Simulation summary

Experimentally, C (diamond, Fd-3m) at ambient pressure has an electron mass of 0.386 m_e (single crystal, conductivity, time-resolved cyclotron resonance). When lonsdaleite (C) (under 6 GPa) is calculated with DFT-LDA, the electron effective mass is 0.37 m_e.
We ran GGA-PBE on Hf2ZrTi2N5 (space group R-3m) (+1.5% uniaxial strain along [0001]) and found that its lattice constant a is 3.139 Å, its lattice constant c is 38.83 Å, its density is 9.231 g/cm³, its mean distance to the nearest neighbour is 2.208 Å, its shortest distance from N to its first shell of neighbours is 2.170 Å and its longest distance from N to its first shell of neighbours is 2.275 Å.
We ran PBEsol+D3 on ordered Sn₀.₅Si₀.₅C (space group P3m1) (38% unlike-species pairs, P3m1 ordering) and found that its hole mass (harmonic mean over directions) is 0.504 m_e.
We ran GGA-PBEsol on AgCu2AuSn2 (space group I4mm) and found that its density of states within about 0.2 eV of the Fermi level is 0.314 states/eV per atom.
We ran r2SCAN meta-GGA on RuScGe (space group P6̄2m) and found that its density of states within about 0.2 eV of the Fermi level is 0.259 states/eV per atom.
We ran GFN1-xTB (tight binding) on PbSnSi₆ (space group R3m) (remark: without LO-TO splitting) and found that its highest zone-center phonon is 441 cm-1.
We ran r2SCAN+rVV10 on Ti2CN (space group R-3m) and found that its density of states within about 0.2 eV of the Fermi level is 0.317 states/eV per atom and its mean Fermi velocity is 6.277 10⁵ m/s.
We ran PET-OMat-S+D3(BJ) (machine-learned potential) on BiSbSe₂Te (space group R3m) (under biaxial strain of -0.75% in the (0001) plane) and found that its volume is 29 Å³/atom.
Measurements on VLiO2 (R-3m) find a density of 4.4 g/cm³. When VLiO₂ (space group I4₁/amd) is calculated with GGA-PBE, the lattice constant a is 5.810 Å, the lattice constant c is 8.349 Å, the density is 4.237 g/cm³, the mean distance to the nearest neighbour is 2.036 Å, the shortest distance from V to its first shell of neighbours is 2.017 Å and the longest distance from V to its first shell of neighbours is 2.054 Å.
We ran PET-OMat-S (machine-learned potential) on ZrSiC₂ (space group P6₃mc) (remark: without LO-TO splitting) and found that its highest zone-center phonon is 775 cm-1.
Experimentally, MgSiO3 (phase not stated) has a static permittivity of 6 (ceramic, at 1 MHz). When MgSiO3 (space group Imm2) (started as Cm) is calculated with GGA-PBEsol, the static dielectric constant is 12.
Experiment gives ZnS (P63mc) a = 3.82, c = 12.48 Å (4H). Experiment gives ZnS (wurtzite, P63mc) a density of 4 g/cm³ (specific gravity). We ran r2SCAN meta-GGA on 4H-ZnS (P63mc configuration 1 prior to optimization) and found that its lattice constant a is 3.808 Å, its lattice constant c is 12.46 Å, its density is 4.136 g/cm³, its mean distance to the nearest neighbour is 2.333 Å and its shortest distance from Zn to another atom is 2.332 Å.
When Ga₃Co₂Eu (space group Cmcm) is calculated with PBE+U, the largest spin moment on one atom is 6.740 μB.
As measured, Cu (Fm-3m) has a C44 of 75.4 GPa (cubic, single crystal, 298 K). We ran GGA-PBE on Cu (space group Fm3̄m) and found that its elastic constant C44 is 77.41 GPa.
We ran MACE-MPA-0 (machine-learned potential) on ZnCs₂SeSO₆ (space group R3m) and found that its volume is 18 Å³/atom.
We ran GGA-PBE on ordered TiSi₀.₆₂₅Ge₀.₃₇₅ (space group Pm) and found that its volume is 16 Å³/atom.